Computed values

r²SCAN, for the best-conducting or the mean polarisation gives BaY3Te4 (P63mc, no. 186) (remark: above a zero of ε1 at 1.99 eV that is too damped to count) a lowest plasmon resonance energy (max-conductivity or avg. polarization) of 14.13 eV. r²SCAN, for the best-conducting or the mean polarisation predicts that Cu24MgAl7S32 (Cm, no. 8) has a lowest plasmon resonance energy (max-conductivity or avg. polarization) of 2.00 eV. r²SCAN, for the best-conducting or the mean polarisation predicts that Ti2Nb3W5Si8N22 (P-6m2, no. 187) (remark: above a zero of ε1 at 0.30 eV that is too damped to count) has a lowest plasmon resonance energy (max-conductivity or avg. polarization) of 16.70 eV. r²SCAN, for the best-conducting or the mean polarisation predicts that B2 W0.5Mo0.5 (remark: above a zero of ε1 at 1.66 eV that is too damped to count) has a lowest plasmon resonance energy (max-conductivity or avg. polarization) of 12.44 eV. r²SCAN, for the best-conducting or the mean polarisation gives Ba5O4 (I4/mmm, no. 139) (remark: above a zero of ε1 at 0.95 eV that is too damped to count) a lowest plasmon resonance energy (max-conductivity or avg. polarization) of 2.12 eV. r²SCAN, for the best-conducting or the mean polarisation predicts that Rb2GeH2 (P-1, no. 2) (wavelength: 555, thickness: 200) has a lowest plasmon resonance energy (max-conductivity or avg. polarization) of 1.55 eV and a photon energy at which the interband ε_2 reaches 1 for the best-conducting or the mean polarization of 3.39 eV. r²SCAN, for the best-conducting or the mean polarisation gives ZnAl (I41md, no. 109) a lowest plasmon resonance energy (max-conductivity or avg. polarization) of 14.32 eV. r²SCAN, for the best-conducting or the mean polarisation gives Ba3InTa4O12 (Im-3m, no. 229) a lowest plasmon resonance energy (max-conductivity or avg. polarization) of 1.95 eV. PBEsol, for the best-conducting or the mean polarisation predicts that Mo3O7F2 (Amm2, no. 38) (wavelength: 555, thickness: 200) has a lowest plasmon resonance energy (max-conductivity or avg. polarization) of 1.84 eV. r²SCAN, for the best-conducting or the mean polarisation predicts that MgTi3N4 (Cmmm, no. 65) (remark: above a zero of ε1 at 1.88 eV that is too damped to count) has a lowest plasmon resonance energy (max-conductivity or avg. polarization) of 11.65 eV. r²SCAN, for the best-conducting or the mean polarisation gives Sn5As2Te2 (P-3m1, no. 164) (remark: above a zero of ε1 at 0.28 eV that is too damped to count) a lowest plasmon resonance energy (max-conductivity or avg. polarization) of 15.28 eV. r²SCAN, for the best-conducting or the mean polarisation predicts that CaAuAl (Pnma, no. 62) (remark: above a zero of ε1 at 1.92 eV that is too damped to count) has a lowest plasmon resonance energy (max-conductivity or avg. polarization) of 12.65 eV.